r2SCAN run on Ga3AuY2 [Fmmm] finished: 4p-projected electron count per Ga site in the occupied bands = 2.4, centroid of the occupied Ga 4p PDOS (EF = 0) = -2.86 eV
r2SCAN+U+rVV10 run on CuAg2Cl6 [P21/c] finished: 4d-projected electron count per Ag site in the occupied bands = 9.5, centroid of the occupied Ag 4d PDOS (EF = 0) = -3.48 eV, 3d-projected electron count per Cu site in the occupied bands = 9.3, centroid of the occupied Cu 3d PDOS (EF = 0) = -3.85 eV, 3p-projected electron count per Cl site in the occupied bands = 5.5, centroid of the occupied Cl 3p PDOS (EF = 0) = -2.64 eV
r2SCAN run on Ca4ZrPd5 [P4/mmm] finished: 4d-projected electron count per Zr site in the occupied bands = 2.9, centroid of the occupied Zr 4d PDOS (EF = 0) = -2.58 eV, 4d-projected electron count per Pd site in the occupied bands = 9.6, centroid of the occupied Pd 4d PDOS (EF = 0) = -2.93 eV
r2SCAN run on Sc6C2NS2 [C2/m] finished: 3d-projected electron count per Sc site in the occupied bands = 1.7, centroid of the occupied Sc 3d PDOS (EF = 0) = -2.81 eV, 2p-projected electron count per C site in the occupied bands = 3.5, centroid of the occupied C 2p PDOS (EF = 0) = -2.38 eV, 2p-projected electron count per N site in the occupied bands = 4.3, centroid of the occupied N 2p PDOS (EF = 0) = -3.87 eV
r2SCAN+rVV10 run on BaAsN [C2/m] finished: 2p-projected electron count per N site in the occupied bands = 3.1, centroid of the occupied N 2p PDOS (EF = 0) = -8.28 eV
r2SCAN run on GaNbTaC [P-6m2] finished: 4p-projected electron count per Ga site in the occupied bands = 2.2, centroid of the occupied Ga 4p PDOS (EF = 0) = -3.28 eV, 2p-projected electron count per C site in the occupied bands = 3.2, centroid of the occupied C 2p PDOS (EF = 0) = -5.08 eV
r2SCAN+U run on Fe2Sr3O6 [R-3c] finished: 3d-projected electron count per Fe site in the occupied bands = 5.7, DOS-weighted average of E − E_VBM over occupied Fe 3d states = -5.74 eV, 2p-projected electron count per O site in the occupied bands = 5.3, DOS-weighted average of E − E_VBM over occupied O 2p states = -2.36 eV
r2SCAN+U run on FeZnRb6O5 [Cm] finished: 4p-projected electron count per Rb site in the occupied bands = 5.9, DOS-weighted average of E − E_VBM over occupied Rb 4p states = -11.25 eV, 3d-projected electron count per Zn site in the occupied bands = 9.9, DOS-weighted average of E − E_VBM over occupied Zn 3d states = -5.62 eV, 3d-projected electron count per Fe site in the occupied bands = 6.1, DOS-weighted average of E − E_VBM over occupied Fe 3d states = -3.28 eV
r2SCAN+rVV10 run on BaAuVTe3 [P21/m] finished: 5p-projected electron count per Ba site in the occupied bands = 6.0, centroid of the occupied Ba 5p PDOS (EF = 0) = -13.59 eV, 5d-projected electron count per Au site in the occupied bands = 9.7, centroid of the occupied Au 5d PDOS (EF = 0) = -4.51 eV, 3d-projected electron count per V site in the occupied bands = 3.8, centroid of the occupied V 3d PDOS (EF = 0) = -1.21 eV
r2SCAN+U run on Mn2BiLaO6 [Pmc21] finished: 6p-projected electron count per Bi site in the occupied bands = 1.3, DOS-weighted average of E − E_VBM over occupied Bi 6p states = -4.86 eV, 3d-projected electron count per Mn site in the occupied bands = 4.9, DOS-weighted average of E − E_VBM over occupied Mn 3d states = -4.16 eV, 2p-projected electron count per O site in the occupied bands = 5.0, DOS-weighted average of E − E_VBM over occupied O 2p states = -3.69 eV
r2SCAN run on La5Ru2Au [I4/mcm] finished: 5d-projected electron count per La site in the occupied bands = 2.2, centroid of the occupied La 5d PDOS (EF = 0) = -1.85 eV, 4f-projected electron count per La site in the occupied bands = 0.2, centroid of the occupied La 4f PDOS (EF = 0) = -1.60 eV, 4d-projected electron count per Ru site in the occupied bands = 7.4, centroid of the occupied Ru 4d PDOS (EF = 0) = -2.05 eV
r2SCAN run on RuLuCa2O6 [P21/c] finished: 2p-projected electron count per O site in the occupied bands = 5.0, DOS-weighted average of E − E_VBM over occupied O 2p states = -2.64 eV
r2SCAN+rVV10 run on NiMnTe4 [P2/m] finished: 3d-projected electron count per Ni site in the occupied bands = 8.8, centroid of the occupied Ni 3d PDOS (EF = 0) = -2.53 eV, 3d-projected electron count per Mn site in the occupied bands = 5.5, centroid of the occupied Mn 3d PDOS (EF = 0) = -3.43 eV, 5s-projected electron count per Te site in the occupied bands = 1.9, centroid of the occupied Te 5s PDOS (EF = 0) = -11.58 eV
r2SCAN+U run on NaCeC2O6 [Pmc21] finished: 2p-projected electron count per O site in the occupied bands = 4.7, DOS-weighted average of E − E_VBM over occupied O 2p states = -4.94 eV
r2SCAN run on Ag4Sc3 [I4/mmm] finished: 3d-projected electron count per Sc site in the occupied bands = 1.9, centroid of the occupied Sc 3d PDOS (EF = 0) = -1.49 eV, 4d-projected electron count per Ag site in the occupied bands = 9.8, centroid of the occupied Ag 4d PDOS (EF = 0) = -5.22 eV
r2SCAN run on ZnPdCa2 [P4/mmm] finished: 4d-projected electron count per Pd site in the occupied bands = 9.7, centroid of the occupied Pd 4d PDOS (EF = 0) = -2.71 eV, 3d-projected electron count per Zn site in the occupied bands = 10, centroid of the occupied Zn 3d PDOS (EF = 0) = -7.41 eV
r2SCAN run on Au2In3Ga [P-4m2] finished: 4s-projected electron count per Ga site in the occupied bands = 1.3, centroid of the occupied Ga 4s PDOS (EF = 0) = -5.85 eV, 4p-projected electron count per Ga site in the occupied bands = 2.0, centroid of the occupied Ga 4p PDOS (EF = 0) = -3.46 eV
r2SCAN run on Ga2Mg2BaN4 [Cm] finished: 2p-projected electron count per N site in the occupied bands = 4.6, DOS-weighted average of E − E_VBM over occupied N 2p states = -1.80 eV
r2SCAN+rVV10 run on C12H23NO4 [Cc] finished: 2p-projected electron count per N site in the occupied bands = 3.8, DOS-weighted average of E − E_VBM over occupied N 2p states = -6.49 eV
r2SCAN run on CuPt2Hf [I4/mmm] finished: 5d-projected electron count per Hf site in the occupied bands = 3.0, centroid of the occupied Hf 5d PDOS (EF = 0) = -3.53 eV, 5d-projected electron count per Pt site in the occupied bands = 8.9, centroid of the occupied Pt 5d PDOS (EF = 0) = -3.88 eV, 3d-projected electron count per Cu site in the occupied bands = 9.7, centroid of the occupied Cu 3d PDOS (EF = 0) = -2.97 eV
r2SCAN run on TiZrPb2O6 [R3m] finished: 6s-projected electron count per Pb site in the occupied bands = 1.8, DOS-weighted average of E − E_VBM over occupied Pb 6s states = -5.52 eV, 6p-projected electron count per Pb site in the occupied bands = 0.9, DOS-weighted average of E − E_VBM over occupied Pb 6p states = -3.08 eV, 4d-projected electron count per Zr site in the occupied bands = 1.8, DOS-weighted average of E − E_VBM over occupied Zr 4d states = -3.42 eV
r2SCAN run on Fe2Pd8Ge [C2/m] finished: 3d-projected electron count per Fe site in the occupied bands = 6.4, centroid of the occupied Fe 3d PDOS (EF = 0) = -4.01 eV, 4d-projected electron count per Pd site in the occupied bands = 9.3, centroid of the occupied Pd 4d PDOS (EF = 0) = -3.03 eV, 4s-projected electron count per Ge site in the occupied bands = 1.5, centroid of the occupied Ge 4s PDOS (EF = 0) = -9.12 eV
r2SCAN run on Ga3Zn7 [C2/m] finished: 3d-projected electron count per Zn site in the occupied bands = 10, centroid of the occupied Zn 3d PDOS (EF = 0) = -7.90 eV, 4s-projected electron count per Ga site in the occupied bands = 1.6, centroid of the occupied Ga 4s PDOS (EF = 0) = -6.60 eV, 4p-projected electron count per Ga site in the occupied bands = 3.1, centroid of the occupied Ga 4p PDOS (EF = 0) = -3.87 eV
r2SCAN run on Sr2MgPt4Zn3 [P-4m2] finished: 5d-projected electron count per Pt site in the occupied bands = 9.4, centroid of the occupied Pt 5d PDOS (EF = 0) = -3.11 eV, 3d-projected electron count per Zn site in the occupied bands = 10, centroid of the occupied Zn 3d PDOS (EF = 0) = -7.26 eV
r2SCAN run on PtPdSi [P-62m] finished: 4d-projected electron count per Pd site in the occupied bands = 9.3, centroid of the occupied Pd 4d PDOS (EF = 0) = -3.28 eV, 5d-projected electron count per Pt site in the occupied bands = 9.0, centroid of the occupied Pt 5d PDOS (EF = 0) = -4.28 eV, 3p-projected electron count per Si site in the occupied bands = 2.8, centroid of the occupied Si 3p PDOS (EF = 0) = -4.85 eV
r2SCAN+rVV10 run on BiSn3 [Immm] finished: 5s-projected electron count per Sn site in the occupied bands = 1.6, centroid of the occupied Sn 5s PDOS (EF = 0) = -6.87 eV, 5p-projected electron count per Sn site in the occupied bands = 2.4, centroid of the occupied Sn 5p PDOS (EF = 0) = -3.19 eV, 6s-projected electron count per Bi site in the occupied bands = 1.8, centroid of the occupied Bi 6s PDOS (EF = 0) = -10.95 eV
r2SCAN run on GaCu2La2 [Cmmm] finished: 4s-projected electron count per Ga site in the occupied bands = 1.2, centroid of the occupied Ga 4s PDOS (EF = 0) = -5.94 eV, 4p-projected electron count per Ga site in the occupied bands = 2.1, centroid of the occupied Ga 4p PDOS (EF = 0) = -1.48 eV
r2SCAN+rVV10 run on TaHgS2 [R-3m] finished: 5d-projected electron count per Hg site in the occupied bands = 10, centroid of the occupied Hg 5d PDOS (EF = 0) = -5.90 eV, 5d-projected electron count per Ta site in the occupied bands = 3.8, 3p-projected electron count per S site in the occupied bands = 4.5, centroid of the occupied S 3p PDOS (EF = 0) = -4.26 eV
r2SCAN+rVV10 run on Ac2NSBr [C2/m] finished: 6d-projected electron count per Ac site in the occupied bands = 1.6, DOS-weighted average of E − E_VBM over occupied Ac 6d states = -2.54 eV, 5f-projected electron count per Ac site in the occupied bands = 0.4, DOS-weighted average of E − E_VBM over occupied Ac 5f states = -2.26 eV, 2p-projected electron count per N site in the occupied bands = 3.8, DOS-weighted average of E − E_VBM over occupied N 2p states = -0.92 eV
r2SCAN run on GaSi23 [Pm-3n] finished: 4s-projected electron count per Ga site in the occupied bands = 1.7, centroid of the occupied Ga 4s PDOS (EF = 0) = -4.95 eV, 4p-projected electron count per Ga site in the occupied bands = 1.2, centroid of the occupied Ga 4p PDOS (EF = 0) = -5.24 eV, 3p-projected electron count per Si site in the occupied bands = 2.8, centroid of the occupied Si 3p PDOS (EF = 0) = -4.05 eV
r2SCAN+U run on TiCoBi2O6 [Pm] finished: 6s-projected electron count per Bi site in the occupied bands = 1.7, DOS-weighted average of E − E_VBM over occupied Bi 6s states = -9.07 eV, 6p-projected electron count per Bi site in the occupied bands = 1.4, DOS-weighted average of E − E_VBM over occupied Bi 6p states = -4.27 eV, 3d-projected electron count per Co site in the occupied bands = 7.2, DOS-weighted average of E − E_VBM over occupied Co 3d states = -2.74 eV
r2SCAN run on Zn5AgCu [P4/mmm] finished: 3d-projected electron count per Cu site in the occupied bands = 9.8, centroid of the occupied Cu 3d PDOS (EF = 0) = -3.61 eV, 4d-projected electron count per Ag site in the occupied bands = 9.9, centroid of the occupied Ag 4d PDOS (EF = 0) = -5.54 eV, 3d-projected electron count per Zn site in the occupied bands = 10, centroid of the occupied Zn 3d PDOS (EF = 0) = -7.64 eV